Compound & System & Functional & Remark & Result \\
\hline
a-InZnO (In:Zn = 2:1) & In atom (bonded to 5 O; 2.60 Å from the defect) at two interstitial H from a split H2 (charge 0; as one H on metal and a hydroxyl; the metals nearest to either H are Zn at 1.6 Å, Zn at 1.7 Å, In at 2.6 Å, Zn at 2.6 Å and In at 2.6 Å) & HSE06 on r2SCAN geometries & such values missed their lab check, which had only other elements; a learned potential made the glass & ¹¹⁵In NQCC (C_Q) 401 MHz \\
a-InZnO (In:Zn = 5:1) & In atom (with a share of the trapped electrons; neighbours O at 2.21, 2.26, 2.27 and 2.44 Å; nearest metal Zn at 2.73 Å; 2.05 Å from the defect) at an O vacancy (charge 0; the missing O was bonded to 2 In and 1 Zn; nearest metals Zn at 1.7 Å, In at 2.1 Å, In at 2.5 Å, Zn at 2.7 Å and In at 3.0 Å) & DFT (r2SCAN) & such values missed their lab check, which had only other elements; a learned potential made the glass; it may ionize in a larger cell & ¹¹⁵In NQCC (C_Q) 227 MHz; EFG asymmetry parameter η 0.76 \\
amorphous In-Ga-Zn-O (In:Ga:Zn = 3:2:1) & In atom (bonded to 6 O; 3.49 Å from the defect) at an O vacancy (charge 0; the missing O was bonded to 1 In, 1 Ga and 2 Zn; nearest metals Ga at 1.7 Å, Zn at 2.0 Å, In at 2.4 Å, Zn at 2.5 Å and Ga at 3.2 Å) & HSE06 on r2SCAN geometries & such values missed their lab check, which had only other elements; a learned potential made the glass & ¹¹⁵In NQCC (C_Q) 105 MHz \\
a-InGaO (In:Ga = 2:1) & In atom (with a share of the trapped electrons; neighbours O at 2.13, 2.16, 2.23, 2.31 and 2.45 Å; nearest metal Ga at 2.72 Å; 1.86 Å from the defect) at an O vacancy (charge 0; the missing O was bonded to 2 In and 1 Ga; nearest metals Ga at 1.7 Å, In at 1.9 Å, In at 2.4 Å, In at 3.0 Å and Ga at 3.1 Å) & LAK on r2SCAN geometries & such values missed their lab check, which had only other elements; a learned potential made the glass & ¹¹⁵In NQCC (C_Q) 323 MHz; EFG asymmetry parameter η 0.41 \\
amorphous In-Ga oxide (In:Ga = 3:1) & In atom (bonded to 5 O and 1 H; to 5 O without the defect; 1.94 Å from the defect) at interstitial H (charge -1; as H on metal; nearest metals In at 1.8 Å, In at 1.9 Å, Ga at 2.8 Å, In at 3.1 Å and In at 3.4 Å) & DFT (r2SCAN) & such values missed their lab check, which had only other elements; a learned potential made the glass; usually not the lowest form at this charge & ¹¹⁵In NQCC (C_Q) 135 MHz; EFG asymmetry parameter η 0.73 \\